DFT results

compound; method; valence offset (film less substrate) [eV]; conduction offset (film less substrate) [eV]
Bi2Te3(0001) on SrTiO3(110); r2SCAN+rVV10 with HSE06 band edges; 1.75; -1.33